Relaxed structures from a DFT study of these cases:
- an N dangling bond (backed by two Si) with O in place of the N near the interface of SiO2 on Si3N4
- an N dangling bond (backed by two Si) near the interface of SiO2 on Si3N4

They can include metastable forms and reference structures, such as a clean host or a free molecule. Learned potentials proposed many of the starting structures, and made any amorphous part.

A periodic cell (H10N80O76Si97), relaxed in r2SCAN:
263
Lattice="11.3 0 0 0 11.3 0 0.0291 0.0511 25.4063" pbc="T T T"
O 6.304 10.147 0.131
Si 6.873 8.627 0.233
N 1.796 6.465 0.333
Si 3.214 9.732 0.298
O 10.508 10.586 0.303
O 9.002 5.895 0.359
N 10.72 7.861 0.415
Si 9.63 2.253 0.672
O 4.997 5.928 0.782
N 4.188 8.367 0.803
O 11.085 2.944 0.918
N 1.674 9.265 0.864
Si 1.155 2.014 1.043
Si 6.127 4.803 1.074
N 3.775 11.149 1.079
N 8.304 3.1 1.282
Si 3.48 3.829 1.318
Si 5.509 10.916 1.275
Si 10.011 6.614 1.4
N 6.266 1.043 1.61
O 2.557 2.537 1.662
N 5.09 3.516 1.719
N 9.261 0.865 1.809
N 6.63 7.968 1.82
Si 10.621 11.124 1.867
N 11.206 5.504 1.992
Si 1.528 6.129 1.955
Si 7.777 1.597 2.067
N 0.677 0.88 2.204
N 2.72 4.962 2.333
N 7.112 5.285 2.423
Si 5.031 8.417 2.365
Si 1.303 9.189 2.563
Si 5.52 2.16 2.721
Si 8.039 3.895 2.795
N 10.98 9.768 2.84
N 5.205 10.056 2.793
Si 7.396 6.928 2.945
N 9.153 7.109 2.892
H 10.267 9.052 2.935
Si 3.755 11.02 2.877
N 1.476 7.54 3.067
N 7.079 2.549 3.407
Si 10.982 4.612 3.446
H 3.624 6.885 3.459
N 2.382 10.18 3.501
N 4.305 1.268 3.628
N 0.88 3.422 3.734
N 9.494 3.843 3.731
N 4.405 7.484 3.679
Si 0.708 1.691 3.82
Si 2.385 4.241 3.848
H 9.721 1.854 4.08
N 10.464 1.273 4.437
Si 9.659 6.717 4.53
N 11.162 5.992 4.635
N 6.826 7.377 4.577
N 2.416 5.667 4.732
Si 1.341 6.917 4.72
N 1.956 1.135 4.898
N 3.431 3.521 4.995
Si 3.521 1.857 5.104
N 8.44 5.548 5.11
Si 1.891 10.707 5.089
H 7.417 2.451 5.203
Si 5.241 7.204 5.153
Si 9.033 4.013 5.452
N 0.325 10.396 5.664
Si 10.281 0.3 5.771
N 9.269 7.772 5.847
Si 7.787 6.838 5.92
N 8.069 2.699 5.958
Si 3.304 4.985 5.964
N 4.866 5.66 6.019
N 1.845 7.697 6.211
N 3.073 10.136 6.228
N 8.918 10.673 6.267
H 10.86 4.986 6.369
H 5.554 10.671 6.404
N 5.062 8.268 6.553
N 4.173 1.527 6.682
N 10.177 4.292 6.652
Si 3.351 8.516 6.794
Si 9.294 9.076 6.894
Si 4.284 11.122 6.961
N 10.741 0.848 7.302
N 2.272 5.169 7.377
Si 5.793 5.264 7.431
N 7.006 6.546 7.397
Si 0.36 10.631 7.371
Si 7.471 2.481 7.548
N 6.065 3.536 7.645
Si 1.816 6.794 7.746
N 7.695 9.155 7.746
Si 7.982 10.891 7.743
N 6.798 0.862 7.913
Si 6.328 8.129 7.852
N 10.759 9.283 7.955
N 1.635 0.198 8.143
Si 4.675 2.545 8.084
Si 10.254 3.788 8.245
N 0.588 3.15 8.274
N 3.16 7.688 8.326
Si 0.534 1.485 8.405
N 8.928 2.708 8.508
Si 1.955 4.061 8.637
N 4.22 10.832 8.691
N 4.901 5.537 8.847
N 3.269 3.09 8.882
N 0.576 6.954 8.957
Si 5.666 0.363 9.234
N 8.884 11.164 9.181
Si 0.23 8.611 9.316
Si 4.292 7.009 9.441
Si 2.598 10.957 9.434
N 5.615 8.138 9.464
Si 9.409 1.461 9.593
N 10.22 4.847 9.596
H 5.266 4.974 9.608
N 5.101 1.853 9.706
N 1.687 9.545 9.878
N 11.093 1.262 9.97
H 9.353 4.85 10.115
N 1.698 4.824 10.175
Si 0.237 5.738 10.215
N 6.473 10.64 10.294
Si 3.572 2.293 10.416
N 2.421 0.989 10.664
Si 8.062 11.168 10.67
Si 5.867 9.132 10.84
N 10.89 8.7 10.913
N 8.443 1.567 10.99
N 3.855 6.491 11.035
H 8.801 7.084 10.994
Si 0.661 0.863 11.374
Si 2.92 5.017 11.36
Si 1.166 9.221 11.483
N 3.672 3.472 11.714
Si 9.959 7.548 11.768
N 11.15 6.263 11.853
O 7.047 8.735 11.926
N 4.468 9.18 11.91
N 8.722 10.731 12.22
Si 3.759 7.642 12.314
N 0.967 10.689 12.282
N 2.032 8.014 12.403
Si 9.1 1.149 12.494
N 10.793 1.598 12.597
O 2.219 5.412 12.787
O 5.616 4.74 12.914
Si 1.145 6.619 12.941
Si 7.436 9.948 12.986
N 6.095 11.07 13.029
Si 4.546 3.533 13.249
O 9.564 8.037 13.274
Si 4.614 10.253 13.315
O 3.275 11.146 13.533
O 5.438 2.248 13.603
O 8.07 1.613 13.687
N 4.649 7.05 13.747
Si 1.709 10.757 13.809
Si 6 5.959 13.907
O 7.446 6.742 13.896
Si 6.529 1.141 13.964
Si 0.131 1.896 14.133
O 1.232 3.071 14.168
O 0.815 6.897 14.515
Si 8.445 7.922 14.464
O 0.914 0.568 14.637
O 3.627 3.748 14.613
N 7.606 9.421 14.617
O 1.562 9.434 14.689
N 4.869 9.543 14.892
O 10.291 2.23 15.208
Si 4.517 7.918 15.24
O 6.175 5.154 15.317
Si 2.275 3.281 15.407
O 6.423 0.509 15.472
Si 1.531 8.027 15.458
Si 6.32 10.167 15.621
O 3.05 7.617 15.831
O 9.216 7.734 15.864
O 2.462 1.86 16.225
O 5.64 7.406 16.321
O 1.55 4.343 16.451
Si 6.35 5.979 16.695
Si 10.271 2.002 16.802
O 10.535 5.77 16.806
O 0.82 8.241 16.885
O 8.776 1.553 17.143
Si 9.349 6.796 17.176
O 6.2 9.941 17.235
O 0.112 0.961 17.253
O 7.86 6.13 17.268
Si 1.72 0.892 17.355
Si 0.241 4.657 17.404
O 1.997 10.57 17.474
O 10.613 3.357 17.584
O 5.52 5.154 17.767
Si 1.234 9.257 18.096
O 4.715 2.801 18.355
Si 8.002 1.786 18.533
O 7.311 3.253 18.587
O 9.694 7.532 18.595
Si 5.861 10.766 18.599
O 4.406 0.166 18.726
O 6.862 0.699 18.69
O 2.289 1.578 18.713
Si 5.835 3.913 18.736
O 11.114 9.725 18.731
O 0.626 5.126 18.89
Si 3.857 1.647 19.108
O 2.105 8.397 19.191
Si 9.995 8.85 19.516
O 9.082 1.484 19.689
O 8.57 9.57 19.751
O 6.045 9.838 19.922
O 5.756 4.603 20.19
O 3.849 6.549 20.196
Si 0.756 4.973 20.493
Si 2.522 7.464 20.473
O 3.949 2.11 20.654
O 1.853 3.801 20.706
Si 7.385 9.837 20.842
O 1.333 6.437 20.94
O 10.612 8.729 21.027
Si 4.847 5.602 21.08
Si 8.987 0.983 21.225
O 10.666 4.543 21.273
Si 3.146 3.233 21.495
O 7.681 11.321 21.477
O 10.254 0.052 21.593
O 2.907 8.448 21.714
O 8.968 2.404 22.011
O 3.995 4.537 21.965
O 5.798 6.531 21.974
O 7.284 8.706 21.999
Si 10.848 9.942 22.114
O 1.127 10.247 22.344
Si 10.049 3.546 22.441
O 2.666 2.442 22.795
Si 6.818 7.401 22.868
Si 2.199 9.197 22.95
O 11.288 2.668 22.976
O 8.099 6.485 23.271
O 10.136 9.447 23.476
Si 1.41 2.922 23.661
O 9.335 4.321 23.68
O 1.453 4.606 23.729
O 1.281 8.137 23.776
O 3.676 6.543 23.991
O 3.223 9.827 24.052
Si 8.334 5.357 24.426
N 6.113 7.787 24.383
Si 2.539 5.497 24.564
H 9.529 1.82 24.708
O 1.505 1.866 24.89
O 6.918 4.764 25.007
Si 4.702 7.168 25.121
Si 9.964 9.264 25.069
O 3.357 4.234 25.175
O 8.444 8.885 25.338
Si 1.076 7.985 25.369

A periodic cell (H10N80O76Si97, charge +1, net moment 1 μB), relaxed in r2SCAN:
263
Lattice="11.3 0 0 0 11.3 0 0.0291 0.0511 25.4063" pbc="T T T"
O 6.307 10.137 0.14
Si 6.877 8.618 0.236
N 1.803 6.466 0.333
Si 3.211 9.727 0.299
O 10.51 10.58 0.301
O 8.993 5.889 0.379
N 10.722 7.859 0.425
Si 9.641 2.238 0.657
O 4.992 5.933 0.799
N 4.191 8.364 0.814
O 11.08 2.947 0.932
N 1.673 9.262 0.87
Si 1.153 2.015 1.047
Si 6.112 4.799 1.069
N 3.77 11.141 1.089
N 8.3 3.074 1.246
Si 3.477 3.824 1.318
Si 5.5 10.903 1.274
Si 10.021 6.607 1.397
N 6.253 1.034 1.601
O 2.55 2.539 1.677
N 5.087 3.511 1.724
N 9.267 0.857 1.827
N 6.64 7.965 1.839
Si 10.629 11.111 1.857
Si 7.767 1.577 2.037
N 11.219 5.512 1.994
Si 1.545 6.135 1.953
N 0.665 0.886 2.215
N 2.728 4.963 2.337
N 7.114 5.266 2.422
Si 5.034 8.41 2.37
Si 1.308 9.188 2.565
Si 5.517 2.152 2.717
Si 8.038 3.869 2.745
N 10.981 9.766 2.848
N 5.206 10.049 2.802
Si 7.406 6.904 2.93
N 9.157 7.073 2.925
H 10.27 9.047 2.921
Si 3.756 11.015 2.883
N 1.49 7.541 3.069
N 7.09 2.534 3.387
Si 10.988 4.627 3.438
H 3.686 6.832 3.462
N 2.38 10.182 3.509
N 4.306 1.264 3.635
N 0.876 3.437 3.747
N 9.476 3.881 3.702
N 4.439 7.465 3.694
Si 0.701 1.702 3.824
Si 2.39 4.245 3.849
H 9.683 1.54 3.858
N 10.454 1.32 4.468
Si 9.697 6.744 4.558
N 6.87 7.238 4.607
N 2.437 5.673 4.734
N 11.184 5.997 4.65
Si 1.37 6.927 4.717
N 1.944 1.143 4.905
N 3.428 3.519 5.002
Si 3.518 1.856 5.107
Si 1.888 10.712 5.093
H 7.396 2.392 5.195
Si 5.254 7.158 5.173
N 8.546 5.521 5.285
Si 9.045 3.895 5.399
N 0.325 10.394 5.674
Si 10.282 0.301 5.772
N 9.276 7.788 5.87
N 8.041 2.656 5.952
Si 3.303 4.979 5.973
N 4.868 5.645 6.047
Si 7.819 6.842 5.998
N 1.856 7.71 6.205
N 3.078 10.145 6.231
H 10.919 4.897 6.281
N 8.913 10.684 6.272
H 5.551 10.667 6.432
N 5.083 8.26 6.542
N 10.206 4.242 6.602
N 4.171 1.532 6.686
Si 3.363 8.525 6.784
Si 9.303 9.101 6.919
Si 4.279 11.131 6.976
N 10.742 0.866 7.291
N 2.259 5.182 7.374
N 7.004 6.55 7.444
Si 0.366 10.647 7.377
Si 5.787 5.262 7.467
Si 7.446 2.477 7.555
N 6.055 3.538 7.656
Si 1.819 6.815 7.743
N 7.698 9.163 7.757
Si 7.975 10.905 7.754
N 6.786 0.869 7.923
Si 6.327 8.141 7.878
N 10.758 9.306 7.965
N 1.631 0.223 8.15
Si 4.653 2.549 8.091
N 0.551 3.188 8.247
Si 10.222 3.816 8.259
N 3.172 7.698 8.316
Si 0.522 1.504 8.401
N 8.911 2.732 8.5
Si 1.943 4.086 8.639
N 4.209 10.843 8.703
N 3.237 3.09 8.878
N 4.888 5.539 8.873
N 0.58 6.977 8.952
Si 5.651 0.375 9.25
N 8.882 11.189 9.184
Si 0.23 8.631 9.326
Si 2.588 10.976 9.448
Si 4.285 7.021 9.456
N 5.608 8.151 9.476
Si 9.397 1.487 9.602
N 10.187 4.909 9.563
H 5.247 4.982 9.641
N 5.08 1.867 9.709
N 1.681 9.561 9.882
N 11.09 1.312 9.967
H 9.323 4.918 10.088
N 1.671 4.83 10.175
Si 0.225 5.771 10.212
N 6.471 10.65 10.293
Si 3.554 2.309 10.428
N 2.406 1.007 10.671
Si 8.055 11.186 10.68
N 10.88 8.718 10.913
Si 5.859 9.148 10.858
N 8.433 1.59 10.992
N 3.828 6.507 11.039
H 8.787 7.109 10.983
Si 0.648 0.887 11.386
Si 2.898 5.031 11.369
Si 1.155 9.238 11.492
N 3.654 3.49 11.714
N 11.132 6.282 11.844
Si 9.94 7.57 11.769
O 7.045 8.754 11.931
N 4.456 9.194 11.914
N 8.712 10.754 12.226
Si 3.744 7.658 12.325
N 0.953 10.709 12.282
N 2.016 8.027 12.403
Si 9.086 1.173 12.504
N 10.782 1.622 12.598
O 2.19 5.424 12.787
O 5.597 4.757 12.913
Si 1.124 6.636 12.946
Si 7.428 9.966 12.998
N 6.084 11.085 13.028
Si 4.531 3.55 13.258
O 9.547 8.055 13.272
Si 4.604 10.268 13.325
O 3.261 11.157 13.531
O 5.42 2.26 13.597
O 8.051 1.636 13.687
N 4.632 7.065 13.749
Si 1.695 10.772 13.816
Si 5.986 5.973 13.911
O 7.431 6.759 13.894
Si 6.512 1.157 13.97
Si 0.116 1.915 14.142
O 1.217 3.088 14.176
O 0.793 6.915 14.516
Si 8.432 7.934 14.471
O 0.898 0.583 14.636
O 3.61 3.764 14.615
N 7.597 9.436 14.624
O 1.544 9.446 14.686
N 4.86 9.556 14.897
O 10.269 2.236 15.211
Si 4.502 7.93 15.247
O 6.162 5.166 15.318
Si 2.261 3.293 15.418
O 6.408 0.523 15.474
Si 1.512 8.041 15.464
Si 6.309 10.18 15.633
O 3.032 7.63 15.828
O 9.209 7.741 15.862
O 2.451 1.868 16.225
O 5.625 7.414 16.323
O 1.538 4.353 16.462
Si 6.338 5.988 16.699
Si 10.257 2.007 16.808
O 10.527 5.78 16.812
O 0.804 8.255 16.889
O 8.765 1.55 17.153
Si 9.338 6.805 17.179
O 6.191 9.951 17.243
O 0.104 0.971 17.251
O 7.848 6.143 17.267
Si 1.71 0.901 17.36
Si 0.227 4.663 17.413
O 1.988 10.579 17.477
O 10.596 3.365 17.584
O 5.511 5.159 17.77
Si 1.224 9.268 18.102
O 4.707 2.804 18.356
Si 7.991 1.79 18.542
O 7.303 3.258 18.59
O 9.683 7.544 18.596
Si 5.85 10.771 18.611
O 4.395 0.169 18.733
O 6.851 0.704 18.706
O 2.28 1.588 18.716
Si 5.826 3.917 18.738
O 11.106 9.738 18.738
O 0.609 5.127 18.901
Si 3.849 1.653 19.11
O 2.094 8.402 19.194
Si 9.986 8.859 19.518
O 9.071 1.492 19.701
O 8.563 9.578 19.763
O 6.035 9.84 19.932
O 5.746 4.604 20.193
O 3.845 6.556 20.202
Si 0.747 4.977 20.502
Si 2.514 7.467 20.473
O 3.942 2.116 20.657
O 1.839 3.802 20.722
Si 7.375 9.842 20.85
O 1.328 6.44 20.947
O 10.609 8.734 21.029
Si 4.84 5.604 21.082
Si 8.974 0.987 21.234
O 10.658 4.549 21.292
Si 3.14 3.236 21.498
O 7.67 11.323 21.491
O 10.243 0.058 21.608
O 2.9 8.453 21.716
O 8.957 2.405 22.028
O 3.984 4.543 21.972
O 5.795 6.525 21.986
O 7.278 8.708 22.01
Si 10.84 9.946 22.113
Si 10.042 3.545 22.449
O 1.117 10.254 22.36
O 2.666 2.443 22.803
Si 6.817 7.399 22.867
Si 2.192 9.2 22.948
O 11.279 2.664 22.989
O 8.101 6.486 23.283
O 10.127 9.438 23.476
Si 1.405 2.918 23.66
O 9.335 4.313 23.704
O 1.448 4.601 23.743
O 1.277 8.137 23.78
O 3.679 6.541 23.994
O 3.221 9.82 24.058
Si 8.332 5.354 24.431
N 6.118 7.778 24.394
Si 2.542 5.493 24.559
H 9.561 1.772 24.705
O 1.501 1.865 24.898
O 6.913 4.766 25.015
Si 4.702 7.166 25.122
Si 9.963 9.256 25.063
O 3.363 4.234 25.178
Si 1.078 7.982 25.368
O 8.45 8.88 25.364

A periodic cell (H10N80O76Si97), relaxed in HSE06:
263
Lattice="11.3 0 0 0 11.3 0 0.0291 0.0511 25.4063" pbc="T T T"
O 6.301 10.149 0.145
Si 6.865 8.63 0.245
Si 3.214 9.73 0.31
O 10.495 10.588 0.322
O 9.011 5.897 0.361
N 1.791 6.473 0.355
N 10.717 7.869 0.438
Si 9.629 2.257 0.697
O 5 5.924 0.792
N 4.192 8.37 0.814
O 11.079 2.952 0.947
N 1.676 9.268 0.881
Si 1.152 2.032 1.063
Si 6.131 4.799 1.083
N 3.775 11.147 1.092
N 8.298 3.1 1.3
Si 3.479 3.839 1.336
Si 5.506 10.914 1.289
Si 10.008 6.617 1.412
N 6.266 1.04 1.628
O 2.553 2.551 1.685
N 5.09 3.518 1.73
N 9.262 0.875 1.826
N 6.625 7.968 1.83
Si 10.619 11.132 1.88
N 11.202 5.513 2.011
Si 1.522 6.138 1.977
Si 7.774 1.601 2.082
N 0.676 0.887 2.214
N 2.715 4.97 2.347
N 7.112 5.286 2.43
Si 5.03 8.42 2.376
Si 1.301 9.197 2.577
Si 5.517 2.16 2.728
Si 8.033 3.897 2.809
N 5.2 10.059 2.804
N 9.146 7.112 2.897
H 10.269 9.06 2.941
N 10.98 9.777 2.852
Si 3.752 11.024 2.887
Si 7.391 6.926 2.954
N 1.47 7.548 3.084
N 7.074 2.55 3.418
Si 10.976 4.621 3.463
H 3.615 6.894 3.467
N 2.379 10.187 3.514
N 4.303 1.271 3.636
N 0.871 3.426 3.744
N 9.487 3.85 3.746
N 4.398 7.488 3.687
Si 0.704 1.694 3.827
Si 2.374 4.241 3.855
H 9.728 1.884 4.107
N 10.46 1.281 4.445
Si 9.648 6.72 4.533
N 11.153 5.999 4.648
N 6.816 7.38 4.578
N 2.404 5.667 4.737
Si 1.335 6.92 4.729
N 1.954 1.14 4.902
N 3.42 3.525 5.003
Si 3.517 1.861 5.107
N 8.428 5.558 5.11
Si 1.886 10.716 5.1
H 7.416 2.462 5.204
Si 5.233 7.204 5.157
Si 9.023 4.026 5.463
N 0.318 10.409 5.674
Si 10.277 0.307 5.777
N 9.256 7.78 5.845
Si 7.776 6.851 5.919
N 8.059 2.713 5.963
Si 3.297 4.99 5.967
N 4.858 5.663 6.019
N 1.847 7.697 6.218
N 3.062 10.14 6.24
N 8.914 10.68 6.269
H 10.832 5.016 6.378
H 5.543 10.665 6.427
N 5.052 8.271 6.552
N 4.169 1.53 6.684
N 10.16 4.316 6.665
Si 3.345 8.521 6.798
Si 9.285 9.084 6.892
Si 4.27 11.128 6.972
N 10.724 0.85 7.315
N 2.27 5.174 7.379
Si 5.785 5.271 7.429
N 6.993 6.554 7.392
Si 0.344 10.636 7.38
Si 7.462 2.49 7.552
N 6.057 3.543 7.649
N 7.682 9.162 7.73
Si 7.969 10.896 7.738
Si 1.819 6.797 7.75
Si 6.317 8.134 7.845
N 6.787 0.87 7.913
N 10.747 9.283 7.954
N 1.624 0.205 8.137
Si 4.67 2.547 8.084
N 0.58 3.157 8.274
Si 10.247 3.796 8.252
N 3.157 7.694 8.329
Si 0.527 1.493 8.408
N 8.922 2.715 8.508
Si 1.949 4.067 8.635
N 4.205 10.842 8.699
N 4.898 5.543 8.846
N 3.262 3.094 8.878
N 0.576 6.958 8.955
Si 5.655 0.369 9.231
N 8.872 11.161 9.173
Si 0.225 8.612 9.312
Si 4.293 7.015 9.437
Si 2.583 10.969 9.43
N 5.613 8.143 9.457
Si 9.406 1.454 9.574
N 10.217 4.858 9.599
H 5.267 4.983 9.604
N 5.087 1.857 9.702
N 1.675 9.553 9.868
N 11.085 1.26 9.965
H 9.365 4.836 10.138
N 1.698 4.833 10.169
Si 0.238 5.746 10.211
N 6.464 10.646 10.287
Si 3.558 2.298 10.409
N 2.403 0.999 10.657
Si 8.051 11.174 10.662
Si 5.87 9.135 10.833
N 10.892 8.696 10.911
N 8.442 1.567 10.973
N 3.859 6.491 11.029
H 8.807 7.074 10.989
Si 0.654 0.861 11.365
Si 2.921 5.022 11.352
Si 1.165 9.221 11.473
N 3.662 3.473 11.708
Si 9.961 7.544 11.766
N 11.157 6.267 11.85
O 7.06 8.743 11.907
N 4.48 9.168 11.907
N 8.718 10.74 12.209
Si 3.762 7.638 12.309
N 0.967 10.689 12.269
N 2.039 8.02 12.392
Si 9.096 1.155 12.478
N 10.793 1.593 12.586
O 2.224 5.423 12.777
O 5.597 4.734 12.923
Si 1.153 6.629 12.933
Si 7.439 9.95 12.974
N 6.096 11.064 13.017
Si 4.529 3.526 13.246
O 9.554 8.03 13.268
Si 4.622 10.24 13.305
O 3.282 11.126 13.511
O 5.422 2.24 13.59
O 8.055 1.628 13.655
N 4.645 7.049 13.744
Si 1.717 10.755 13.79
Si 6.525 1.142 13.943
Si 5.992 5.955 13.907
O 7.434 6.741 13.887
Si 0.121 1.884 14.127
O 1.181 3.092 14.201
O 0.827 6.91 14.506
Si 8.435 7.918 14.454
O 0.945 0.579 14.614
O 3.601 3.727 14.603
N 7.606 9.42 14.604
O 1.557 9.441 14.678
N 4.878 9.54 14.882
O 10.257 2.151 15.192
Si 4.52 7.918 15.234
O 6.175 5.156 15.316
O 6.431 0.512 15.449
Si 2.251 3.287 15.415
Si 1.536 8.039 15.451
Si 6.323 10.173 15.606
O 3.053 7.632 15.822
O 9.195 7.727 15.857
O 2.438 1.875 16.241
O 5.636 7.401 16.317
O 1.553 4.364 16.458
Si 6.346 5.977 16.693
Si 10.26 1.985 16.791
O 10.535 5.792 16.82
O 0.833 8.255 16.88
O 8.773 1.547 17.166
Si 9.335 6.804 17.178
O 6.196 9.959 17.221
O 0.108 0.966 17.266
O 7.852 6.131 17.27
Si 1.713 0.899 17.37
Si 0.232 4.662 17.395
O 10.599 3.365 17.517
O 1.989 10.579 17.491
O 5.521 5.142 17.759
Si 1.235 9.259 18.101
O 4.714 2.805 18.385
Si 7.999 1.786 18.551
O 7.307 3.25 18.603
O 9.669 7.546 18.594
Si 5.862 10.768 18.594
O 4.411 0.171 18.733
O 6.863 0.697 18.699
O 2.293 1.577 18.724
Si 5.836 3.917 18.745
O 11.114 9.711 18.74
O 0.602 5.084 18.894
Si 3.857 1.646 19.125
O 2.106 8.399 19.193
Si 9.986 8.851 19.525
O 9.07 1.49 19.713
O 8.567 9.573 19.766
O 6.046 9.836 19.913
O 5.763 4.627 20.186
O 3.845 6.56 20.212
Si 0.748 4.962 20.495
Si 2.513 7.465 20.476
O 3.936 2.101 20.672
O 1.85 3.802 20.722
Si 7.375 9.838 20.846
O 1.322 6.432 20.915
O 10.598 8.733 21.038
Si 4.847 5.609 21.083
Si 8.977 0.98 21.244
O 10.662 4.537 21.281
Si 3.143 3.233 21.506
O 7.67 11.319 21.487
O 10.239 0.045 21.614
O 2.879 8.445 21.725
O 8.972 2.397 22.034
O 4.002 4.533 21.956
O 5.791 6.532 21.987
O 7.264 8.707 22.001
Si 10.835 9.937 22.131
O 1.112 10.242 22.36
Si 10.046 3.548 22.453
O 2.664 2.458 22.814
Si 6.809 7.405 22.876
O 11.288 2.687 22.999
Si 2.184 9.195 22.966
O 8.088 6.489 23.282
O 10.131 9.444 23.496
Si 1.411 2.943 23.68
O 9.323 4.33 23.677
O 1.457 4.62 23.749
O 1.274 8.139 23.799
O 3.673 6.546 24.017
O 3.21 9.825 24.065
Si 8.332 5.362 24.434
N 6.109 7.791 24.394
Si 2.537 5.506 24.59
H 9.535 1.832 24.729
O 1.503 1.895 24.912
O 6.924 4.764 25.021
Si 4.706 7.167 25.138
Si 9.957 9.266 25.087
O 3.349 4.24 25.195
Si 1.072 7.99 25.39
O 8.438 8.887 25.356
